First-principles data

[r2SCAN+rVV10] O-deficient, Lu-doped monoclinic HfO2 (P21/c), 6.25% of cation sites holding Lu and 1.56% of O sites empty for charge neutrality, clamped to the polar phase's (001) plane at +2% biaxial strain, in its own lowest orientation, one quasi-random Hf30Lu2O63 cell (remark: not checked against measurements): mean static permittivity (at fixed strain) = 16.9, static permittivity normal to the film (at fixed strain, with its long axis in the film's plane and its twofold axis in the film's plane) = 19.1, mean optical permittivity = 4.51, lowest principal static permittivity (at fixed strain) = 14.4, middle principal static permittivity (at fixed strain) = 17.3, highest principal static permittivity (at fixed strain) = 19.2
[PBEsol] polar orthorhombic (Pca21) Hf0.5Zr0.5O2 with Al on 6.25% of the cation sites, Ti on 3.12% of the cation sites and compensating vacancies on 1.56% of the O sites, stress-free, one quasi-random Zr15Hf14Al2TiO63 cell: mean static permittivity (at fixed strain) = 27.2, static permittivity along the long axis a (at fixed strain) = 21.6, static permittivity along b (at fixed strain) = 28.7, static permittivity along the polar axis c (at fixed strain) = 31.2
[r2SCAN+rVV10] monoclinic Hf0.5Zr0.5O2, space group P21/c, with Ga on 6.25% and P on 6.25% of cation sites, stress-free, one quasi-random Hf14Zr14Ga2P2O64 cell: mean static permittivity (at fixed strain) = 19.9, lowest principal static permittivity (at fixed strain) = 16.0, middle principal static permittivity (at fixed strain) = 20.5, highest principal static permittivity (at fixed strain) = 23.2
[LDA] O-deficient, K-doped monoclinic HfO2 (P21/c), 6.25% of cation sites holding K and 4.69% of O sites empty for charge neutrality, stress-free, one quasi-random Hf30K2O61 cell: mean static permittivity (at fixed strain) = 16.9, lowest principal static permittivity (at fixed strain) = 14.3, middle principal static permittivity (at fixed strain) = 18.0, highest principal static permittivity (at fixed strain) = 18.3
[PBEsol] tetragonal (P42/nmc) Hf0.5Zr0.5O2 with Al on 3.12% of the cation sites and P on 3.12% of the cation sites, stress-free, one quasi-random Hf15Zr15AlPO64 cell (remark: the same calculation in r2SCAN+rVV10 missed its lab check; the tetragonal cell is distorted, and is tetragonal only on average; the cell is held, and may deform if free): mean static permittivity (at fixed strain) = 42.4, lowest principal static permittivity (at fixed strain) = 22.6, middle principal static permittivity (at fixed strain) = 50.0, highest principal static permittivity (at fixed strain) = 54.7
[PBEsol] vacancy-compensated Y-doped Pca2₁ ZrO2, Y on 12.5% of cation sites and vacancies on 3.12% of O sites, (001) film at -2% biaxial strain, one quasi-random Zr28Y4O62 cell (remark: not checked against measurements; a more distorted form of the stress-free polar phase is lower; linear only in small fields): mean static permittivity (at fixed strain) = 32.0, static permittivity normal to the film (at fixed strain) = 49.6, static permittivity along the long axis a (at fixed strain) = 20.5, static permittivity along b (at fixed strain) = 25.9, static permittivity along the polar axis c (at fixed strain) = 49.6
[LDA] monoclinic HfO2, space group P21/c, with Sc on 6.25% and V on 6.25% of cation sites, stress-free, one quasi-random Hf28Sc2V2O64 cell: mean static permittivity (at fixed strain) = 20.7, lowest principal static permittivity (at fixed strain) = 15.3, middle principal static permittivity (at fixed strain) = 22.5, highest principal static permittivity (at fixed strain) = 24.3
[PBEsol] perovskite BaZrO3 with 2 Hf for Zr in 8 formula units, one quasi-random cell, stress-free, space group Cmcm, pseudocubic axes a ≤ b ≤ c, single domain at 0 K and fixed strain (remark: the same calculation in r2SCAN+rVV10 missed its lab check; its symmetry isn't settled): mean static permittivity = 52.2, static permittivity along a = 52.5, static permittivity along b = 52.1, static permittivity along c = 52.1